Calculated properties

- NpB12 (Fm-3m): r²SCAN crystal density 5.81 g/cc
- Ag2Hf(BO3)2 (C2/m): r²SCAN crystal density 6.58 g/cc
- Ba8ZrTi7O24 (I4mm): r²SCAN crystal density 6.01 g/cc
- CeNi₉Ge₄ (#140): r²SCAN crystal density 8.77 g/cc
- RbMgPO₄ (#62): r²SCAN crystal density 2.95 g/cc
- Ti₅CuIn₄ (#123): r²SCAN crystal density 6.99 g/cc
- AgMnO₃ (#65): r2SCAN+U (remark: elastically unstable) crystal density 6.45 g/cc
- Ba₂AuIn₃Sn₄ (#115): r²SCAN crystal density 7.10 g/cc
- Ba2MnGaS5 (Cmc21): r2SCAN+rVV10 crystal density 4.24 g/cc
- RbInP₂O₇ (#14): r²SCAN crystal density 3.82 g/cc
- Ge₂VO₆ (#15): r2SCAN+U crystal density 4.28 g/cc
- Cs₃Ge₂Br₇ (#139): r2SCAN+rVV10 crystal density 4.25 g/cc
- Mg2Pd3Ag (P-3m1): r²SCAN (remark: elastically unstable) crystal density 8.37 g/cc
- Bi₈Ti₄O₂₁ (#5): r²SCAN crystal density 8.29 g/cc
- NbCoAl (#38): r²SCAN crystal density 7.05 g/cc
- TiGe₂F₈ (#12): r2SCAN+U+rVV10 (remark: elastically unstable) crystal density 3.67 g/cc